First-principles data

With HSE06 hybrid DFT, we obtain for an Al vacancy close to the SiO2/Al0.25Ga0.75N interface for the two polar orientations of Al0.25Ga0.75N (0.6 Å into the Al0.25Ga0.75N from interface 1, the metal face, (0001), of Al0.25Ga0.75N against SiO2, at a site bonded to 3 N + 1 O) (remark: one site in one model; one charge is only metastable; the defect moves or rebonds away from this site; includes a wider rearrangement of the stack; not converged with the cell's size; this method missed its lab check) a vertical charge transition level above the Al0.25Ga0.75N VBM (charge +4 → +3) of 0.81 eV, a structural relaxation energy after vertical charging, q = +4 to q = +3 of 0.87 eV, a vertical charge transition level above the Al0.25Ga0.75N VBM (charge +3 → +4) of -0.63 eV, a structural relaxation energy after vertical charging, q = +3 to q = +4 of 0.57 eV and a ΔQ = (Σ m_i ΔR_i²)^½ between charge states +4 and +3 of 3.7 amu^½ Å.